Calculated properties

Q: What does SCAN give for Mg7Sn in P-6m2?
A: The formation energy is -0.07 eV per atom.